Computed values

[r2SCAN molecular dynamics] α-quartz SiO2(0001) bearing 9.7 nm⁻² geminal silanols, OH-to-Cl exchanged at 6.3 nm⁻², one impact of a neutral 25 eV Ar atom, along the surface normal, aiming point 0.1 Å from the uppermost Si atom, trajectory missing Cl 2.7 Å above the top by 1.97 Å and H 1.7 Å above the top by 1.32 Å, 0 K slab, depth d > 0 below the host's highest atom, d < 0 above it (remark: the total energy wasn't well conserved; one trajectory, not a mean): kinetic energy of the projectile at t = 37.8 fs = 21.19 eV, kinetic energy of the projectile at t = 44.2 fs = 16.90 eV, kinetic energy of the projectile at t = 51.1 fs = 6.22 eV, kinetic energy of the projectile at t = 89.9 fs = 0.37 eV, kinetic energy of the projectile at t = 211.4 fs = 0.18 eV, kinetic energy of the projectile at t = 290.9 fs = 0.72 eV
[r2SCAN molecular dynamics] rearranged NH2/NH-functionalized a-Si3N4 surface, one impact of a neutral 25 eV H atom, normally incident, aim offset 0.1 Å from the highest Si atom, line passing H (0.7 Å above the top) at 0.60 Å and N (at the top) at 0.66 Å, slab 0 K, depth origin at the host's highest atom, increasing downward, negative above (remark: one trajectory, not a mean; a learned potential made the glass): kinetic energy of the projectile at t = 22.2 fs = 19.77 eV
[r2SCAN molecular dynamics] Si0.5Ge0.5(100)-p(2×2) (clean, buckled dimers), one impact of a neutral 50 eV Ar atom, θ = 75°, impact parameters 1.37 Å to Ge at 1.4 Å below the top and 1.78 Å to Si at 0.9 Å below the top, T = 0 K, depth z positive into the slab from the highest host atom, z < 0 above it (remark: one trajectory, not a mean): kinetic energy of the projectile at t = 201.9 fs = 47.60 eV
[r2SCAN molecular dynamics] pristine ruthenium (0001) surface, one impact of a neutral 25 eV O atom, incident perpendicular to a 0 K slab, targeted 0.1 Å from the uppermost Ru atom, undeflected path passing 0.10 Å from a top Ru atom and 1.48 Å from one 2.0 Å below the top, depths positive below and negative above the uppermost host atom (remark: the pseudopotentials make the closest collision's repulsion too high; one trajectory, not a mean): kinetic energy of the projectile at t = 0.5 fs = 24.78 eV, kinetic energy of the projectile at t = 4.1 fs = 26.65 eV, kinetic energy of the projectile at t = 7.6 fs = 29.02 eV, kinetic energy of the projectile at t = 11.9 fs = 4.26 eV, kinetic energy of the projectile at t = 12.5 fs = 0.50 eV, kinetic energy of the projectile at t = 17.8 fs = 17.31 eV
[r2SCAN molecular dynamics] Br/Si(100)-(2×1) (two Br per dimer, one on each atom), one impact of a neutral 5 eV F atom, impinging normally, impact parameters 0.93 Å (Br, 2.1 Å above the top) and 0.70 Å (Si, at the top), slab 0 K, depth below the host's uppermost atom, negative if above (remark: one trajectory, not a mean): kinetic energy of the projectile at t = 48.7 fs = 3.81 eV, kinetic energy of the projectile at t = 58.9 fs = 3.79 eV, kinetic energy of the projectile at t = 79.7 fs = 3.20 eV, kinetic energy of the projectile at t = 96.3 fs = 1.48 eV, kinetic energy of the projectile at t = 110.6 fs = 2.04 eV, kinetic energy of the projectile at t = 138.8 fs = 1.94 eV
[r2SCAN molecular dynamics] bare Cu(111), one impact of a neutral 25 eV Ne atom, incident along the normal, on a line that passes 0.71 Å from Cu at the top and 1.90 Å from Cu at the top, slab at 0 K, depths below the host's highest atom, negative above it (remark: the pseudopotentials make the closest collision's repulsion too low; one trajectory, not a mean): kinetic energy of the projectile at t = 28.4 fs = 6.76 eV, kinetic energy of the projectile at t = 36.7 fs = 7.14 eV, kinetic energy of the projectile at t = 44.2 fs = 8.68 eV, kinetic energy of the projectile at t = 51.3 fs = 9.18 eV, kinetic energy of the projectile at t = 65 fs = 9.39 eV, kinetic energy of the projectile at t = 71.9 fs = 9.40 eV